Y2AgZn16 in R3m, (0001) surface
functional: RPBE
remark: on the YZn3 side of (0001), next to Y and Zn
final-state energy E<sub>FS</sub> for CH<sub>4</sub> dissociation (adjacent fragments, RPBE): 0.64 eV

orthorhombic B<sub>3</sub>Ir<sub>4</sub>Zn(001) slab in Pmmm
functional: RPBE
remark: on (001), C next to Zn, H to Ir
final-state energy E<sub>FS</sub> for CH<sub>4</sub> dissociation (adjacent fragments, RPBE): 0.46 eV

Sc4TiCo5 in P4/mmm, (110) surface
functional: RPBE
remark: on (110), next to Co and Sc
final-state energy E<sub>FS</sub> for CH<sub>4</sub> dissociation (adjacent fragments, RPBE): -0.45 eV

orthorhombic In<sub>3</sub>MgRhY(211) slab in Pmma
functional: RPBE
remark: on (211), C next to Rh, H to Rh and Y
final-state energy E<sub>FS</sub> for CH<sub>4</sub> dissociation (adjacent fragments, RPBE): 0.60 eV